DFT-LDA run on BaVO3 (space group Pm-3m), +3% uniaxial strain along [111] finished: DOS within ~0.2 eV of E_F = 0.347 states/eV per atom
r2SCAN meta-GGA run on Ni2Fe (space group P2/m) finished: DOS within ~0.2 eV of E_F = 0.752 states/eV per atom, spin polarisation of the electronic states near the Fermi level = -64.64 %, maximum local spin moment = 2.937 μ_B
MS-PBEl run on Nb3W5 (space group Im-3m) finished: DOS within ~0.2 eV of E_F = 0.462 states/eV per atom
revTPSS run on CaAu5Si2 (space group Immm) finished: DOS within ~0.2 eV of E_F = 0.316 states/eV per atom
BEEF-vdW run on Zr3TaC2N2 (space group R-3m) finished: DOS within ~0.2 eV of E_F = 0.305 states/eV per atom
mBEEF run on SrBiSeS (space group R3m) finished: DOS within ~0.2 eV of E_F = 0.543 states/eV per atom, average Fermi velocity = 3.763 10⁵ m/s
GGA-PBEsol run on RuCo2NiAl2 (space group P3m1), under 2.5 GPa pressure finished: DOS within ~0.2 eV of E_F = 0.837 states/eV per atom, spin polarisation of the electronic states near the Fermi level = 8.05 %, maximum local spin moment = 0.699 μ_B
optB86b-vdW run on plutonium diselenide (PuSe2) (space group P4/nmm), +1% isotropic strain within the (001) plane finished: DOS within ~0.2 eV of E_F = 1.972 states/eV per atom, spin polarisation of the electronic states near the Fermi level = 92.05 %, maximum local spin moment = 5.012 μ_B
GGA-PBEsol run on TaPt3 (space group Pm-3m), -1% biaxial strain in the (110) plane finished: DOS within ~0.2 eV of E_F = 1.214 states/eV per atom, average Fermi velocity = 2.595 10⁵ m/s, strain energy per atom = 3.245 meV atom⁻¹, ⟨σ_∥⟩ (tension positive) = -3.181 GPa
MVS run on MoNi5Al4 (space group P4/mmm) finished: DOS within ~0.2 eV of E_F = 0.594 states/eV per atom
GGA-PBEsol run on Ir3Co (space group I4/mmm), +2% strain along the [001] axis, no transverse cell relaxation finished: DOS within ~0.2 eV of E_F = 1.224 states/eV per atom, average Fermi velocity = 4.228 10⁵ m/s, spin polarisation of the electronic states near the Fermi level = 0.49 %, maximum local spin moment = 1.108 μ_B, element-resolved orbital moment for the most magnetic element = 0.010 μ_B, strain energy per atom = 8.805 meV atom⁻¹
GGA-PBEsol run on Mn2FePd6 (space group Fmmm), under +3% shear between [100] and [010] (remark: not the ground state) finished: DOS within ~0.2 eV of E_F = 0.859 states/eV per atom, spin polarisation of the electronic states near the Fermi level = -30.65 %, maximum local spin moment = 3.663 μ_B, strain energy per atom = 3.801 meV atom⁻¹, shear stress σ_s = 2.837 GPa
r2SCAN+rVV10 run on NiRuCu3 (space group Imm2), under +3.38% shear between [010] and [100] finished: DOS within ~0.2 eV of E_F = 0.881 states/eV per atom
GGA-PBEsol run on NiCu4Al2 (space group R-3m) finished: DOS within ~0.2 eV of E_F = 0.374 states/eV per atom
GGA-PBEsol run on WNi4Al3 (space group I4/mmm), uniaxial [001] strain of -1% finished: DOS within ~0.2 eV of E_F = 0.503 states/eV per atom, strain energy per atom = 0.431 meV atom⁻¹, stress along the uniaxial loading direction (positive for tension) = -1.391 GPa
HSE06+D3(BJ) run on TaPt2Se3Te3 (space group Cm), under 8 GPa pressure finished: DOS within ~0.2 eV of E_F = 0.392 states/eV per atom
HSE06 hybrid DFT run on GaPdMn2N (space group P4/mmm), cell parameters taken from FePdMn2N finished: DOS within ~0.2 eV of E_F = 0.261 states/eV per atom, spin polarisation of the electronic states near the Fermi level = -36.96 %, maximum local spin moment = 3.574 μ_B
GGA-PBEsol run on InGaNAs (space group Cm) finished: DOS within ~0.2 eV of E_F = 0.091 states/eV per atom
PBEsol+D3 run on LaAg2Pb2 (space group I4/mmm) finished: DOS within ~0.2 eV of E_F = 0.290 states/eV per atom
r2SCAN meta-GGA run on EuPtAl2 (space group Cmcm) finished: DOS within ~0.2 eV of E_F = 1.211 states/eV per atom, spin polarisation of the electronic states near the Fermi level = 67.90 %, maximum local spin moment = 6.481 μ_B
GAM run on TiCoCuZn (space group F-43m) finished: DOS within ~0.2 eV of E_F = 0.862 states/eV per atom, average Fermi velocity = 2.860 10⁵ m/s, spin polarisation of the electronic states near the Fermi level = -5.93 %, maximum local spin moment = 1.125 μ_B
rev-vdW-DF2 run on PtNiF2 (space group R-3m), +2.4% isotropic strain within the (0001) plane finished: DOS within ~0.2 eV of E_F = 0.810 states/eV per atom, average Fermi velocity = 2.419 10⁵ m/s, spin polarisation of the electronic states near the Fermi level = 2.17 %, maximum local spin moment = 1.608 μ_B, strain energy per atom = 9.304 meV atom⁻¹, ⟨σ_∥⟩ (tension positive) = 4.396 GPa
N12 run on NiCuAl2 (space group Cmme), cell parameters taken from IrCuAl2 finished: DOS within ~0.2 eV of E_F = 0.350 states/eV per atom
GGA-PBEsol run on chromium(III) chloride (CrCl3) (space group Pm-3m) finished: DOS within ~0.2 eV of E_F = 1.389 states/eV per atom, average Fermi velocity = 1.658 10⁵ m/s, spin polarisation of the electronic states near the Fermi level = 89.18 %
BEEF-vdW run on Zr5Cu3 (space group P4/mmm) finished: DOS within ~0.2 eV of E_F = 0.808 states/eV per atom
GGA-PBEsol run on UIr3B2 (space group P6/mmm), +1.5% uniaxial strain along [0001] finished: DOS within ~0.2 eV of E_F = 1.157 states/eV per atom, spin polarisation of the electronic states near the Fermi level = 75.44 %, maximum local spin moment = 1.767 μ_B, strain energy per atom = 1.889 meV atom⁻¹, stress along the uniaxial loading direction (positive for tension) = 3.432 GPa
r2SCAN meta-GGA run on Hf4FeCu3 (space group Pmmm) (remark: doubtful: a missing or small moment may come from starting with too little spin, or none) finished: DOS within ~0.2 eV of E_F = 0.906 states/eV per atom
GGA-PBEsol run on CdAsP (space group C2), under 0.5 GPa pressure finished: DOS within ~0.2 eV of E_F = 0.310 states/eV per atom
r2SCAN meta-GGA run on Mn6FeInO2 (space group Fm-3m), -2.4% isotropic strain within the (001) plane finished: DOS within ~0.2 eV of E_F = 0.486 states/eV per atom, spin polarisation of the electronic states near the Fermi level = -41.31 %, maximum local spin moment = 3.715 μ_B, strain energy per atom = 6.049 meV atom⁻¹, ⟨σ_∥⟩ (tension positive) = -3.017 GPa
WC run on YPt2Ge2 (space group P4/nmm), under 12 GPa pressure finished: DOS within ~0.2 eV of E_F = 0.408 states/eV per atom
r2SCAN+rVV10 run on Ge2SnSe2Te2 (space group C2/m) finished: DOS within ~0.2 eV of E_F = 0.340 states/eV per atom
WC run on NiAs-type niobium monosulfide finished: DOS within ~0.2 eV of E_F = 0.667 states/eV per atom, average Fermi velocity = 5.379 10⁵ m/s